Simulation summary

Formula  Symmetry  Case  Functional  Remark  Result
amorphous form of InGaZnO4  -  O atom (bonded to 1 In and 2 Zn; 3.90 Å from the defect) at interstitial H (charge +1; as a hydroxyl; nearest metals Zn at 2.3 Å, Zn at 2.6 Å, Zn at 2.6 Å, Zn at 2.7 Å and Ga at 2.8 Å)  DFT-r2SCAN  not checked against measurements; a learned potential made the glass; without the cell's charged background, about 0.2 eV higher per unit of positive charge; with the core hole its sign may differ  initial-state contribution to the O 1s binding energy shift from the average over O atoms in the defect-free film -0.64 eV; initial-state oxygen 1s core-electron binding energy minus that of the same atom without the defect -0.12 eV
α-cristobalite SiO2(101) with 4.9 Q³ silanols/nm²  -  N atom (in a molecule with no bond to the surface; bonded to 2 C and Hf; accepting an H bond from O; one of 3 alike) of intact adsorbed HfCp(NMe2)3, adsorbed at an areal density of 0.61/nm²  PBEsol ΔSCF on r2SCAN+rVV10 geometries  its lab check passed, but had no case like this  N 1s binding energy (referenced to the vacuum level of the adsorbate-free surface, calibrated to one measured line) 403.79 eV
am-HfO2 with 6.7 F per nm² of surface  -  reaction Hf(OCH3)2* + F* + Si(CH3)3(OCH3)(g) → Hf(OCH3)3* + SiF(CH3)3(g) at a top Hf atom (originally bonded to 5 F and 1 O), in-plane supercell area: 1.19 nm2  RPBE//r2SCAN+rVV10  not checked against measurements; one patch of a glass that a learned potential made; the surface is metastable, as it has a lower form  reaction energy of the ligand's uptake -0.35 eV
an isolated pair of neutral H and Hf atoms  -  lowest electronic state found  scalar-relativistic r2SCAN  -  energy gap between the two lowest electronic configurations found at 1.4 Å 0.06 eV
bare Ru(0001)  -  surface Ru atom (bonded to 9 Ru, and to C of the adsorbate; level with the adsorbate-free surface's top heavy atom; one of 3 alike) beside the adsorbed product of the step InMe3 → InMe2* + Me*, coverage 0.99 per nm²  r2SCAN+rVV10  the product may have lower forms  smallest bond length d(Ru–Ru) 2.59 Å; d_max(Ru–Ru) 2.73 Å; distance from surface Ru to the bonded C atom of the adsorbate 2.28 Å
the gas-phase dissociation ZrOBr2 → ZrBr2 + O  -  -  r2SCAN-D4//ωB97X-D3(BJ)  not checked against measurements  D_0 7.58 eV
β-ZrF4(-111)  -  ligand transfer F* + SiHCl(CH3)2 → Cl* + SiHF(CH3)2, which hands Cl to a top Zr atom (originally bonded to 6 F), 1.80 nm² cell  RPBE//r2SCAN+rVV10  not checked against measurements  ΔE_ads before reaction (negative if bound) 0.32 eV; reaction energy from the separated reactants to the separated products 0.02 eV; E(adsorbed products) − E(separated reactants) 0.52 eV; energy to desorb the gaseous product -0.50 eV
gas-phase reaction Ru(C2H5)Cp(CO) + Si(OH)(CH3)(OSiH3)2 → RuH(OSi(CH3)(OSiH3)2)(C2H5)Cp(CO)  -  second reactant: a molecular model of a silanol beside a methyl; surface modeled: a low-k organosilicate  transition-state theory with Eckart tunneling on ωB97M-V//ωB97X-D3(BJ)  not checked against measurements  log₁₀ of the rate coefficient in cm³ molecule⁻¹ s⁻¹ at 100 °C in the high-pressure limit -27.9; log₁₀ of the rate coefficient in cm³ molecule⁻¹ s⁻¹ at 200 °C in the high-pressure limit -25.7; log₁₀ of the rate coefficient in cm³ molecule⁻¹ s⁻¹ at 300 °C in the high-pressure limit -24.2; log₁₀ of the rate coefficient in cm³ molecule⁻¹ s⁻¹ at 400 °C in the high-pressure limit -23.1
a free-standing (011) film of 8 cation layers cut from polar orthorhombic (Pca21) ZrO2  -  polar axis c, with 1 × (O replaced by 2 F) on each face per 38 Å² cell, faces named by its polarization as cut  PBEsol on r2SCAN+rVV10 geometries  not checked against measurements  relative energy of the parent bulk polymorph, referenced to bulk monoclinic P21/c 52.3 meV per cation
MeOH adsorbed on TiN(111), with a full layer of O in the places of the next N, and H on one O in three  -  coverage 1.08 per nm², intact  rev-vdW-DF2  not checked against measurements; an idealized termination  adsorption energy (negative if bound) -0.68 eV
2H-MoTe2  No. 194  Mg in an interstitial position (Mg_{i})  DFT-HSE06  a lower state may be missing; a less sure level; may be too deep; a charge may not be stable; this method missed its lab check  trap level E_t − E_v (+/0) 1.05 eV; donor ionization energy (+/0) 0.16 eV
amorphous In-Ga oxide (In:Ga = 1:5)  -  O atom (bonded to 3 Ga; 2.81 Å from the defect) at interstitial H (charge -1; as H on metal; nearest metals Ga at 1.5 Å, Ga at 2.5 Å, In at 2.5 Å, Ga at 3.0 Å and Ga at 3.2 Å)  LAK on r2SCAN geometries  such values missed their lab check; a learned potential made the glass; usually not the lowest form at this charge; includes a lasting rearrangement of the glass  electric quadrupole coupling constant C_Q of the O-17 nucleus 5.78 MHz
isolated neutral H–La diatomic system  -  lowest state found, referenced to the free atoms  scalar-relativistic MP2  not checked against measurements  interaction energy at a separation of 1.4 Å 0.160 eV; interaction energy at a separation of 1.5 Å -0.978 eV; interaction energy at a separation of 1.6 Å -1.755 eV
gaseous ReF3  -  name: rhenium trifluoride  binary-encounter-Bethe (BEB) theory on Hartree-Fock orbitals with an ωB97M-V threshold  not checked against measurements; Hartree-Fock's electronic state may differ from DFT's  Maxwellian electron-impact ionization rate coefficient at T_e = 2 eV 1.4e-16 m³/s; Maxwellian electron-impact ionization rate coefficient at T_e = 3 eV 1e-15 m³/s; Maxwellian electron-impact ionization rate coefficient at T_e = 5 eV 6.6e-15 m³/s; Maxwellian electron-impact ionization rate coefficient at T_e = 10 eV 3.7e-14 m³/s
one Ag atom on free-standing monolayer h-BN with a single B vacancy, at 6% biaxial tension  -  -  RPBE on r2SCAN+rVV10 geometries  not checked against measurements; leaving the opening costs more  permeation barrier across the sheet, referenced to the landing site 0.85 eV
MoSi2  No. 139  Cu-on-Mo substitution (Cu_{Mo})  DFT-r2SCAN  -  Ω_rel (supercell size: 225 sites) 0.2 Å^3; d_min(defect–Si) 2.62 Å; Q_Bader(Cu), defect atom 0.02 e
Si(CH3)(OH)2–OSi(OH)3 + H3PO4 (aqueous Si–O cleavage, low-k organosilicate cluster model)  -  microsolvated by 3 extra waters, 1 mol/L etchant, associative route  PBE0-D3(BJ)/SMD//B3LYP-D4  this method missed its lab check  ΔG‡(25 °C, largest rise from reactants or any earlier minimum) 81.5 kJ mol⁻¹; log10 of the Eyring rate constant per bond (s⁻¹) at 25 °C and 1 M etchant -1.5
2H-MoS2  -  Li in an interstitial position (Li_{i}), chemical potentials referenced to the elemental phases  r2SCAN+rVV10 with HSE06 band edges  a lower state may be missing; not checked against measurements  E_form (E_F at midgap) -1.20 eV; equilibrium charge state for a mid-gap Fermi level 1 e
homonuclear pair of neutral aluminum atoms in isolation  -  energy: CM frame, scattering: classical, potential: repulsive part, state: lowest found  scalar-relativistic r2SCAN  not checked against measurements  diffusion cross section at 100 eV 2.58 Å²; diffusion cross section at 300 eV 1.39 Å²; diffusion cross section at 1000 eV 0.608 Å²; diffusion cross section at 3000 eV 0.239 Å²
electron-impact ion-pair formation from gas-phase RhFCl2 giving RhFCl⁺ and Cl⁻  -  -  PBE0-D3(BJ)//ωB97X-D3(BJ)  not checked against measurements; a ground state's spin is unsure  thermochemical threshold at 0 K 9.04 eV
La4CoCd  No. 216  crystal structure from r2SCAN  LAK  -  ballistic conductance per unit area across the (001) plane 0.165 ×10¹⁵ S/m²; ballistic conductance per unit area across the (110) plane 0.161 ×10¹⁵ S/m²; ballistic conductance per unit area across the (111) plane 0.162 ×10¹⁵ S/m²
oxidation of the Si–Ge bond in Si(OSiH3)3-GeH3 (a cluster model of native-oxide-covered SiGe) by aqueous H2O2  -  with 3 extra water molecules treated explicitly, 1 mol L⁻¹ etchant, oxidation via a multistep mechanism  r2SCAN-D4/SMD//B3LYP-D4  this method missed its lab check; ωB97M-V's barriers for Ge and SiGe are far above those from measured etch rates  ΔG‡(25 °C, largest rise from reactants or any earlier minimum) 87.3 kJ mol⁻¹; log10 of the Eyring rate constant per bond (s⁻¹) at 25 °C and 1 M etchant -2.5
OH-terminated amorphous Al2O3 (7.2 OH nm⁻²)  -  reaction O-H* + GaCl3 → O-GaCl2* + HCl at a full inhibitor layer of (dimethylamino)trimethylsilane (bound by SiMe3(NMe2) + H* → SiC3H9* + C2H7N; 2.7 per nm²), less one molecule per cell,, 1.11 nm² periodic slab model  optB88-vdW//r2SCAN+rVV10  not checked against measurements; from a constrained structure, not a true saddle; one patch of a glass that a learned potential made; the slab has a lower form; the true top may be higher  transition-state energy relative to the separated reactants -0.97 eV; surface reaction barrier starting from the adsorbed state 1.21 eV; shift of the transition-state energy by the inhibitor, inhibited less uninhibited surface, each at its best site -0.17 eV
reaction Ni(CH3N(CH3)CH2CHN(CH3)CH3)Cl2* → NiCl2* + CH3N(CH3)CH2CHN(CH3)CH3* on Ni-terminated δ-Ni2Si(100) (axes b < a < c)  -  -  optB88-vdW//rev-vdW-DF2  the same calculation in rev-vdW-DF2 missed its lab check; the barrier may be far too high, as the path may not begin at the reactant's lowest pose  transition-state energy relative to the adsorbed reactant 0.47 eV